Calculated properties

Calculations on the Te_P–V_Ga center in zinc-blende GaP (F-43m, #216) (charge +1, spin 3/2, about C3v symmetry, nucleus: Ga with 4 P at 2.35 to 2.37 Å, 2.36 Å from the atom with the most spin, mean of 3 alike) with HSE (remark: the ground state is unsure; the isotropic part lacks core polarization) yield a gallium-69 hyperfine parameter along the principal axis of weakest coupling of -11.8 MHz, a gallium-69 hyperfine parameter along the principal axis of second-strongest coupling of -15.9 MHz and a ⁶⁹Ga A-tensor eigenvalue of largest magnitude of -16.9 MHz.

Calculations on the silver impurity in the Σ = 5 (001) twist grain boundary of bcc molybdenum (solute coverage 1.01 atoms/nm²) with GGA-PBEsol (remark: the same calculation in r2SCAN missed its lab check) yield a strongest-binding-site segregation energy, relative to the most stable site in bulk Mo (negative if bound) of -0.87 eV.

With DFT-LDA, we obtain for zinc blende GaN co-doped with 25% Be and 25% Sn on the cation sites (fully relaxed, single Ga24Be12Sn12N48 SQS) (remark: not checked against measurements) a cell length a of 4.442 Å.

With RPBE on PBEsol geometries, we obtain for Pt-site Co impurity at the 60° dislocation (b = 1/2⟨110⟩) in cubic Pt (Fm-3m, #225) (1/2⟨110⟩(111) slip system, dislocation line along ⟨110⟩, one defect every 8.3 Å along the dislocation) (remark: the same calculation in r2SCAN missed its lab check in other metals) a dislocation binding energy E_b (E_b > 0 means attraction) of 0.03 eV.

Calculations on diffusion of the interstitial O along the Σ5 (210)[001] symmetric tilt grain boundary in L12 Al3Sc with r²SCAN (remark: not checked against measurements) yield a migration energy along [001] of 0.73 eV, a migration energy along [1-20] of 0.80 eV, a lowest activation energy for migration along the boundary minus that in the bulk of 0.14 eV and a migration barrier in the easiest direction minus the bulk's, plus the segregation energy of -0.59 eV.

With PBE0-D3(BJ)/SMD//B3LYP-D4, we obtain for aqueous-phase scission of the silicon–oxygen bond in Si(OH)2F-OSi(OH)3 (a molecular model for SiO2) by HF (microsolvated by 2 extra waters, 1 mol/L etchant, associative route) (remark: this method missed its lab check) an activation free energy at 25 °C (largest rise from the reactants or any earlier minimum) of 42.0 kJ/mol and a lg(k/s⁻¹) per bond from Eyring theory at 25 °C and c(etchant) = 1 mol/L of 5.4.

With r²SCAN, we obtain for an O atom (bonded to 3 In and 1 Zn; 3.95 Å from the defect) at interstitial H (charge -1; as a hydroxyl; nearest metals Ga at 2.3 Å, In at 2.6 Å, In at 2.8 Å, In at 2.8 Å and Ga at 3.0 Å) in non-crystalline In–Ga–Zn oxide with [In]:[Ga]:[Zn] = 3:1:2 (remark: such values missed their lab check; a learned potential made the glass; it may ionize in a larger cell; metals trap two of the electrons, and in HSE06 such forms are almost never as stable as charge +1) a ¹⁷O quadrupole coupling C_Q (eQV_zz/h) of -3.40 MHz and an asymmetry parameter η of the electric field gradient tensor of 0.33.

Calculations on cubic Ni-Al compound NiAl (Pm-3m, #221) ((110)[001] shear superimposed on a constant hydrostatic tensile stress of 2 GPa, other stress components relaxed, stress and strain relative to the hydrostatic state) with r²SCAN (remark: past the first instability in r2SCAN) yield a relative change in shear-plane spacing at 21% shear strain of 6.4 %, a relative change in shear-plane spacing at 24.5% shear strain of 7.9 %, a relative change in shear-plane spacing at 28% shear strain of 9.6 % and a relative change in shear-plane spacing at 31.5% shear strain of 11.2 %.

Calculations on N_S in cubic ordered ZnSe0.25S0.75 (P-43m, #215) (ordered phase of the alloy, optimal growth conditions for incorporation, chemical potentials of -1.03 eV (N) and -1.97 eV (S) relative to their elemental references) with r²SCAN with HSE06 band edges (remark: not converged with the cell's size; not checked against measurements) yield a defect formation energy at the valence band maximum (q = 0) of 2.86 eV.

Calculations on the Hf_Al–V_N center in wurtzite AlN (net magnetization 1 μB (q = -1), 0 μB (q = -2)) with HISS (remark: such values missed their lab check) yield a PL FWHM (0 K, hole capture, initial charge -2) of 0.52 eV.

With ωB97M-V/SMD//B3LYP-D4, we obtain for the aqueous oxidation of the Si-Si bond of SiH2-SiH2 in the ring SiH2(SiH2)4 (a cluster model of amorphous silicon) by H2O2 (3 additional explicit water molecules, 1 M etchant, stepwise oxidation) (remark: this method missed its lab check) an activation free energy at 25 °C (largest rise from the reactants or any earlier minimum) of 131.7 kJ/mol, a lg(k/s⁻¹) per bond from Eyring theory at 25 °C and c(etchant) = 1 mol/L of -10.3 and a log10 of the dilute-limit bimolecular TST rate constant per bond in M⁻¹ s⁻¹ at 25 °C of -10.3.

With PBEsol (partly with r²SCAN force constants) + T-matrix, we obtain for Zn_Si in Si-I (net charge -2 e) (remark: not checked against measurements) a f_res,min from the phonon scattering phase shifts, sharp or broad resonance of 2.7 THz.

With r²SCAN, we obtain for one additional Cl atom incorporated in an amorphous TaC matrix (in one cell, at the most stable site, with nearby atoms Ta 2.44, Ta 2.56, Ta 2.64, C 2.69 Å away) (remark: a most stable site has a host atom moved to another place, and a lower one may have been missed; a learned potential made the glass) a ν_min of the three Cl modes (host fixed) of 154 cm^-1, a vibrational wavenumber of Cl in the frozen host (intermediate of three modes) of 239 cm^-1 and a wavenumber of the highest of three localised chlorine modes in a rigid host of 320 cm^-1.

With r²SCAN, we obtain for an O atom (bonded to 3 In; 3.52 Å from the defect) at interstitial H (charge -1; as H on metal; nearest metals In at 1.8 Å, Zn at 2.1 Å, Ga at 2.7 Å, Zn at 3.1 Å and Ga at 3.5 Å) in non-crystalline In–Ga–Zn oxide with [In]:[Ga]:[Zn] = 3:2:1 (remark: such values missed their lab check; a learned potential made the glass; usually not the lowest form at this charge) a ¹⁷O quadrupole coupling C_Q (eQV_zz/h) of 6.21 MHz and an asymmetry parameter η of the electric field gradient tensor of 0.33.

With RPBE on rescaled r²SCAN geometries, we obtain for interstitial H paired with Mo substituting for Al in cubic Al (Fm-3m, #225) (periodic simulation cell of 108 sites) (remark: not checked against measurements) an E_bind for the most energetically favourable geometry found (positive if bound) of 0.204 eV.

Calculations on a polar o-phase (Pca21) Hf0.5Zr0.5O2 (100) film with 6 layers of metal ions and vacuum on both sides (polar along c, Hf and Zr alternating plane by plane, 1×2 supercell, clean, 1 Mg replacing Hf and 1 missing O per 51 Å² cell, dopants placed in the surface cation layer of the face that had the lower vacuum level prior to doping) with r²SCAN on r²SCAN+rVV10 geometries (remark: not checked against measurements) yield a Mg incorporation energy from rock salt MgO with monoclinic HfO2 formed of 0.206 eV per Mg and a Δ(ΔE_vac) on doping (higher minus lower vacuum-level face of the undoped film) of 0.08 eV.

Calculations on the reaction Ni(CH2CHCH2)Cp(g) + (CH3)2NNH2(g) → Ni(s) + 8/3 CH3CHCH2(g) + 2 HCN(g) with ωB97M(2) with measured sublimation enthalpies (remark: the same calculation in ωB97M-V missed its lab check) yield a Δ_rH(298 K) of 1.34 eV.

Calculations on an N atom (in C4H13N2Si; bonded to 2 C and Si) of the adsorbed product of the step O-H* + SiH(NMe2)3 → O-SiH(NMe2)2* + HNMe2 on α-Al2O3(0001) after hydroxylation, with 5.1 OH/nm² in terminal and 5.1 OH/nm² in bridging positions (surface coverage 0.73 nm⁻²) with r²SCAN on r²SCAN+rVV10 geometries (remark: the product may have lower forms) yield a N Bader charge (ground state) of -1.58 e, a Bader charge of N with the core hole (hole charge included) of -1.33 e and a Bader electrons gained by the adsorbate upon core-hole creation (overestimates the charge transfer) of 0.10.

Calculations on SiH3* on Si-terminated NbSi2(10-12) precovered by N(CH3)2* at 3.9 nm⁻² (slab cell with a surface area of 1.53 nm²) with rev-vdW-DF2 (remark: this method missed its lab check on clean surfaces) yield a ΔE_f [SiH4(g)/H2(g) reference] of -0.45 eV and a shift in adsorption energy vs. the clean surface (positive if weaker) of 0.46 eV.

Calculations on a vacancy of Si in HfSiO4 (I41/amd) (charge +2, spin 2, about Cs symmetry, nucleus: O with 1 Si at 1.86 Å and 2 Hf at 2.28 to 2.30 Å, 4.56 Å from the atom with the most spin, mean of 2 alike) with r²SCAN on HSE06 geometries (remark: a lower, rearranged state exists; the state is in doubt; in a test radical the isotropic part was over 25% off the all-electron value) yield an isotropic ¹⁷O hyperfine constant A_iso of -23.9 MHz and an anisotropic ¹⁷O hyperfine coupling constant b (A∥ = a + 2b) of -29.4 MHz.

With transition-state theory on RPBE//r²SCAN+rVV10, we obtain for the reaction ZnEt* → Zn* + Et* (further dissociation; following ZnEt2 → ZnEt* + Et*; the grafted Zn is bonded to three Ta of the surface) on bare Ta(110) surface (in-plane supercell area 1.23 nm²) (remark: not checked against measurements) a base-10 logarithm of the barrier-crossing rate constant in s⁻¹ at 100 °C of 1.7, a base-10 logarithm of the barrier-crossing rate constant in s⁻¹ at 200 °C of 3.9, a base-10 logarithm of the barrier-crossing rate constant in s⁻¹ at 300 °C of 5.3 and a base-10 logarithm of the barrier-crossing rate constant in s⁻¹ at 400 °C of 6.3.

Calculations on an O atom (of a hydroxyl; neighbours Ga at 1.99 Å (which has 5 O), Zn at 2.09 Å (5 O); H at 0.974 Å; 0.97 Å from the defect) at interstitial H (charge -1; as a hydroxyl; nearest metals Ga at 2.5 Å, Ga at 2.5 Å, Ga at 2.5 Å, Zn at 2.6 Å and Ga at 3.2 Å) in amorphous oxide of Ga and Zn in the atomic ratio 5:1 with HSE06 ΔSCF on r²SCAN geometries (remark: a learned potential made the glass; metals trap two of the electrons; without the cell's charged background, about 0.2 eV higher per unit of positive charge) yield an O 1s core-level binding energy shift relative to the O average in the defect-free film of 0.59 eV.

With r²SCAN, we obtain for an additional tungsten atom in the amorphous HfO2 matrix (charge state q = +3, lowest-energy site per supercell, averaged over supercells) (remark: this method missed its lab check; a learned potential made the glass) a d_min(W–X), X = any neighbouring atom of 1.94 Å.

With harmonic transition-state theory on rev-vdW-DF2, we obtain for the reaction Ru(CH2CHCHCH2)(PhEt)* + O* → Ru(PhEt)* + CH2CHCHCH2O* on Ru(0001) precovered with 5.0 O per nm² (1.59 nm² cell, PhEt: ethylbenzene) (remark: this method missed its lab check on clean surfaces' barriers; a pose with a barely broken bond is lower; an adsorbed state may be short-lived; the barrier may be far too high, as the path may not begin at the reactant's lowest pose; only an estimate, as no saddle converged; may be too fast, as any rise to the separated fragments isn't counted) a log10 of the forward rate constant in s⁻¹ at 200 °C, per site at unit coverages of -8.1, a log10 of the forward rate constant in s⁻¹ at 300 °C, per site at unit coverages of -4.2 and a log10 of the forward rate constant in s⁻¹ at 400 °C, per site at unit coverages of -1.5.

With r²SCAN+rVV10//rev-vdW-DF2, we obtain for the decomposition of AlH(CH3)2* to Al(CH3)2* + H* over Al/Rh-terminated RhAl(110) in the presence of preadsorbed atomic chlorine (5.9 atoms/nm²) (slab cell with a surface area of 1.01 nm²) (remark: this method puts whole depositions too far uphill; a bond is so stretched that an adsorbate may be little more than its pieces; the layer rearranges into a higher form than its reference, and a lower one may exist; it may split as it lands) a reaction energy for separately adsorbed reactants and products of -0.18 eV.

With RPBE, we obtain for N diffusion along the coincidence interface of Ir(111) with N-terminated WC-type TaN(0001) (matched at 16:13 surface cells, rotated by 13.9°, TaN strained by 2.7% and 2.7%) (remark: the same calculation in r2SCAN missed its lab check; an idealized interface; some host atoms leave their sites in the lowest form) an energy penalty for interstitial occupancy by N relative to its most stable state there of 0.00 eV.

With r²SCAN, we obtain for an In atom (bonded to 6 O; 3.23 Å from the defect) at an O vacancy with one H 3.7 Å away (charge -1; as H on metal; the missing O was bonded to 4 In; the metals nearest to the vacant site are Ga at 1.7 Å, In at 1.7 Å, In at 1.8 Å, In at 3.2 Å and Zn at 3.6 Å) in non-crystalline In–Ga–Zn oxide with [In]:[Ga]:[Zn] = 4:1:1 (remark: not checked against measurements; a learned potential made the glass; it may ionize in a larger cell; metals trap two of the electrons, and in HSE06 such forms are almost never as stable as charge +1; without the cell's charged background, about 0.2 eV higher per unit of positive charge; with the core hole its sign may differ) an initial-state In 1s core-level binding energy shift relative to the In average in the defect-free film of -0.01 eV and an initial-state indium 1s core-electron binding energy minus that of the same atom without the defect of 0.03 eV.

With optB88-vdW//rev-vdW-DF2, we obtain for the rearrangement of Hf(NH3)F3* into Hf(NH2)(HF)F2* on the Hf/N termination of HfN(100) (remark: this method puts whole depositions too far uphill) a reaction energy for separately adsorbed reactants and products of 1.58 eV.

With TASK, we obtain for an N vacancy with added H near the interface of Si3N4 on the polar faces of GaN (1.4 Å into the GaN from interface 1, the Ga face, (0001), of GaN against Si3N4) (remark: one site in one model; one charge is only metastable; the passivant doesn't stay bonded at the defect; its depth differs with its charge; the same calculation in HSE06 missed its lab check) a defect transition level (+3/+2) above E_V of GaN of -0.54 eV.

With LAK on r²SCAN geometries, we obtain for an In atom (bonded to 6 O; 3.52 Å from the defect) at interstitial H (charge -1; as H on metal; nearest metals Ga at 1.5 Å, Ga at 2.2 Å, Ga at 2.6 Å, Ga at 3.2 Å and Ga at 3.3 Å) in amorphous oxide of In and Ga in the atomic ratio 1:5 (remark: such values missed their lab check, which had only other elements; a learned potential made the glass; usually not the lowest form at this charge) a C_Q(¹¹⁵In) of 194 MHz.

With HSE06 on r²SCAN geometries, we obtain for BeO (P63mc) (wurtzite structure, in shear on (0001) along [2-1-10], other stresses relaxed) (remark: the same calculation in r2SCAN missed its lab check) a theoretical shear strength estimated at the r2SCAN peak-stress strain of 28.1 GPa.

Calculations on polar orthorhombic (Pca21) HfO2 with Al on 6.25% of the cation sites and Ta on 6.25% of the cation sites ((001) film at -2% biaxial strain, one quasi-random Hf28Al2Ta2O64 cell, uniform polarization reversal through the tetragonal structure) with HSE06 on r²SCAN+rVV10 geometries (remark: not checked against measurements) yield a ΔE_sw (switching barrier) of 69.3 meV per formula unit.